Compound, Case, Theory, Remark, Result
bare Cu(111), "reaction Hf(MeCp)2Me(OMe) → Hf(MeCp)2(OMe)* + Me* (Hf(MeCp)2Me(OMe) = methoxo(methyl)bis(methylcyclopentadienyl)hafnium) at a full inhibitor layer of acetylacetone (enol) (bound by Hacac → C5H7O2* + ½ H2; 2.7 per nm²), less one molecule per cell,, 1.48 nm² cell", rev-vdW-DF2//r²SCAN+rVV10, "not checked against measurements; the inhibitors move aside, over an unknown barrier", reaction energy (from the separated reactants to the adsorbed products) -0.17 eV
the reaction HCl* → Cl* + H* on Al-terminated γ-TiAl(110), -, rev-vdW-DF2, not checked against measurements, reaction energy (each species adsorbed separately) -1.65 eV
surface step N2H4* + F* → NH2NH* + HF* on the (111) face of rhodium, -, optB88-vdW//rev-vdW-DF2, not checked against measurements, reaction energy (each species adsorbed separately) -0.15 eV
slab of Ge(111) whose top-layer atoms are each capped with one H, "etch step (*Ge)GeF3 + HF(g) → *GeH + GeF4(g) (HF breaking the last Ge-Ge back bond; once the site has reacted with 2 HF), 1.25 nm² surface cell", RPBE//r²SCAN+rVV10, not checked against measurements; may include the relief of strain in an etched pit; other bonds change too; the product probably lies well above its usual form, reaction energy (from the separated reactants to the separated products) 0.74 eV
reaction CH3C(CH2)CH2* → tmm* + H* on Al-terminated RuAl(100), tmm: trimethylenemethane, rev-vdW-DF2, not checked against measurements, reaction energy (each species adsorbed separately) -0.06 eV
Al(CH3CH(CH2)CH3)(Me-amd)_ad → Al(Me-amd)_ad + CH3CH(CH2)CH3_ad on a RhAl(110) slab with a mixed Al/Rh top layer, "Me-amd: N,N'-dimethylacetamidinate", rev-vdW-DF2, this method puts whole depositions too far uphill, reaction energy (each species adsorbed separately) 0.15 eV
CH3N(CH3)CH2CH2NCH3* dissociation to CH3N(CH3)CH2CHNCH3* + H* on the NiSi(111) surface exposing both Ni and Si, -, optB88-vdW//rev-vdW-DF2, not checked against measurements, reaction energy (each species adsorbed separately) -0.41 eV
hydroxylated (110) face of rutile SnO2 with 4.7 terminal OH and 4.7 bridging OH per nm², "reaction O-Sn(NMe2)3* → O-SnH(NMe2)2* + MeN=CH2 (β-hydride elimination; following O-H* + Sn(NMe2)4 → O-Sn(NMe2)3* + HNMe2; the grafted Sn is bonded to one O and one OH of the surface), 1.29 nm² surface cell", r²SCAN+rVV10, not checked against measurements; other bonds change too; sensitive to the slab's thickness, "reaction energy (to the separated products) 1.25 eV; reaction energy (to the adsorbed products, before desorption) 0.60 eV; desorption energy of the gaseous product 0.64 eV"